First-principles data

BEEF-vdW gives Pb6S2TeSe3 (space group C2) (remark: doubtful) a me* of 0.15 m_0.
DFT (LDA) predicts that the Co_Ru defect in Ba3SrRu2O9 (barium strontium ruthenium oxide) (space group P-3m1) (1 in 6) (remark: doubtful) has an average DOS within approximately ±0.4 eV of the Fermi level of 0.424 states/eV per atom, a degree of spin polarisation around EF of 1.66 %, a net spin magnetisation per cell of 3.361 μB and a maximum site-projected spin moment of 1.174 μB.
DFT-HSE06 gives Cd substituting for Mg in CaMgIn (space group I4/mmm) (1 in 10) an energy of substitution of -0.15 eV.
DFT-HSE06 gives the (001) surface of PtCu2 (space group I41/amd) (16.7 Å film) a work function φ of 5.26 eV.
DFT-PBEsol predicts that V2NiSi2 (vanadium nickel silicide) (space group C2/m) has a V/N of 12.4 Å³ per atom.
DFT-PBEsol gives the (11-20) surface of KSmS2 (space group R-3m) (6.2 Å film) a work function φ of 3.89 eV.
PET-OMAD-S (machine-learned potential) predicts that the neutral V_Te defect (site 2 of 3) in Sb3AsTe3 (space group C2/m) (42-atom cell, from the pure elements) (remark: doubtful: it includes the strain energy of another functional's geometry) has an E_form of 1.51 eV.
DFT-r2SCAN predicts that the (001) surface of Y2PtSi (space group P21/m) (14.6 Å film) has a surface energy of 1.31 J/m^2.